{"formula": "cubic WSe3", "sg": "Pm-3m", "xc": "LDA", "density [g/cm³]": 6.117, "mean distance to the nearest neighbour [Å]": 2.426, "lattice constant a [Å]": 4.852, "mean distance from the Se site to its 2 nearest neighbours [Å]": 2.426}
{"formula": "cubic NiFe", "sg": "Pm-3m", "expt.": "NiFe (tetrataenite, P4/mmm): density = 8.28 g/cm³", "xc": "PBEsol", "density [g/cm³]": 8.625, "mean distance to the nearest neighbour [Å]": 2.429, "lattice constant a [Å]": 2.804, "shortest distance from Ni to another atom [Å]": 2.429}
{"formula": "hexagonal KMgAs", "sg": "P63mc", "xc": "PBEsol", "density [g/cm³]": 2.364, "mean distance to the nearest neighbour [Å]": 2.857, "lattice constant a [Å]": 4.469, "lattice constant c [Å]": 11.23, "mean distance from the Mg site to its 3 nearest neighbours [Å]": 2.596}
{"formula": "HfCo2", "sg": "Fd-3m", "case": "-1% biaxial strain in the (001) plane", "xc": "PBEsol", "density [g/cm³]": 12.73, "mean distance to the nearest neighbour [Å]": 2.514, "shortest distance from Co to its first shell of neighbours [Å]": 2.376, "longest distance from Co to its first shell of neighbours [Å]": 2.399, "strain normal to the (001) plane [%]": 0.904}